First-principles data

At the DFT (r2SCAN) level, the (11-20) surface of PtNi3Al6 (P3m1) (4.1 Å film) shows a work function Φ of 4.71 eV.
According to DFT-PBEsol, the LaZnAl(010) surface (Pnma) (film 9.3 angstroms in thickness) has a work function Φ of 3.43 eV.
At the rev-vdW-DF2 level, the Mg3ZnAl(110) surface (C2/m) (film 8.3 angstroms in thickness) shows a work function Φ of 3.70 eV.
According to mBEEF, a (101) film of TaIr (about 11 Å thick ({210} on the underlying cubic axes), with Co for the outermost Ir) has a work function Φ of 4.52 eV.
At the r2SCAN+D3(BJ)-ATM+SOC level, a two-dimensional (2D) nanosheet of TaTe3 (P2_1/m) (2-layer slab) shows a work function Φ of 4.45 eV.
According to r2SCAN+SOC, the BaRh2Zn(11-20) surface (R3m) (film 10.9 angstroms in thickness) has a work function Φ of 3.20 eV.
According to DFT (r2SCAN), a neutral vacancy on the Ta sublattice (V(Ta)) in a sheet of TaOI2 (32 atoms/cell) has a work function Φ of 5.12 eV.
According to DFT (LDA), the CuO2Br(11-20) surface (R-3m) (film 4.7 angstroms in thickness) (remark: doubtful) has a work function Φ of 6.03 eV.
According to DFT-PBEsol, the Co2Pt2Ni7(100) surface (C2/m) (film 11.4 angstroms in thickness) has a work function Φ of 5.01 eV.
At the DFT-PBEsol level, the Ru5Ir6Co(001) surface (Immm) (film 11.3 angstroms in thickness) shows a work function Φ of 5.39 eV.
At the DFT-PBEsol level, the Ru5Ni3(11-20) surface (P3m1) (film 6.6 angstroms in thickness) shows a work function Φ of 4.60 eV.
At the DFT (r2SCAN) level, the FePd3(11-20) surface (R-3m) (film 4.1 angstroms in thickness) shows a work function Φ of 4.48 eV.
At the hybrid DFT (HSE06) level, the BaCuSi(001) surface (P2_13) (film 9.8 angstroms in thickness) shows a work function Φ of 2.88 eV.
According to HLE17, the ordered Sb2Se1.5Te1.5(100) surface (Immm) (film 8.5 angstroms in thickness) (remark: doubtful) has a work function Φ of 5.67 eV.
According to DFT (LDA), a thin film exposing the (100) face of PdZrSb2 (thickness: approx. 8 Å, indexing: ordered cell) has a work function Φ of 4.44 eV.
At the DFT-PBEsol level, the CaZn2GaAl(100) surface (I-4m2) (film 6.1 angstroms in thickness) shows a work function Φ of 3.85 eV.